reaction Ru(CH2CHCHCH2)(PhEt)* → Ru(PhEt)* + CH2CHCHCH2* on Ru(0001) precovered with 7.5 H per nm², 1.59 nm² cell, PhEt: ethylbenzene
functional: rev-vdW-DF2
remark: this method missed its lab check on clean surfaces' barriers; the barrier may be far too high, as the path may not begin at the reactant's lowest pose; DFT didn't follow the whole path
energy barrier for the surface reaction from the adsorbed initial state: 1.03 eV
transition-state energy referenced to the vapour-phase reactant: -2.11 eV
transition-state energy relative to that on the clean surface, both referenced to the gas phase: 0.76 eV

the reaction cod* → cyclo[CH2CH2CHCHCH2CHCHCH]* + H* on Rh(211), cod: 1,5-cyclooctadiene
functional: r2SCAN+rVV10//rev-vdW-DF2
remark: the same calculation in rev-vdW-DF2 missed its lab check; the slab's lower magnetic state isn't used
energy barrier for the surface reaction from the adsorbed initial state: 0.29 eV
transition-state energy referenced to the vapour-phase reactant: -2.87 eV

HI* → H* + I* on Mo(110)
functional: rev-vdW-DF2
remark: this method missed its lab check; the saddle is mainly another motion than the bond's breaking
energy barrier for the surface reaction from the adsorbed initial state: 0.02 eV
transition-state energy referenced to the vapour-phase reactant: -0.89 eV

formation of Ti* and Br* from TiBr* on the Si-terminated (021) plane of C49-type TiSi$_2$ (axis convention a < c < b)
functional: optB88-vdW//rev-vdW-DF2
remark: the same calculation in rev-vdW-DF2 missed its lab check; the surface itself rearranges
energy barrier for the surface reaction from the adsorbed initial state: 1.04 eV